Simulation summary

## beryllium/indium phosphide (110)
r2SCAN with HSE06 band edges results
remark: this method failed a lab check: a barrier's change between two contacts on one III–V crystal; this method failed a lab check: a barrier's change between two nitrides or other such compounds on Si or Ge
n-type Schottky barrier height: -0.00770 eV
p-type Schottky barrier height: 1.34 eV

## P4/mbm RbAlF4(100) on I41/amd ThSiO4(110)
r2SCAN+rVV10 with HSE06 band edges results
band offset VBM(RbAlF$_{4}$) − VBM(ThSiO$_{4}$): -2.30 eV
band offset CBM(RbAlF$_{4}$) − CBM(ThSiO$_{4}$): 0.558 eV

## cubic ruthenium aluminide (100) on a cubic sodium chloride (100) substrate
r2SCAN+rVV10 results
remark: this method failed a lab check: work of separation
separation work: 0.806 J/m2

## NaTa0.25Sb0.75O3/PbTiO3 on CaTiO3(001)
a dielectric-dependent hybrid + SOC results
remark: this method failed a lab check: barrier for electrons
band offset CBM(PbTiO$_{3}$) − CBM(NaTa$_{0.25}$Sb$_{0.75}$O$_{3}$): -0.387 eV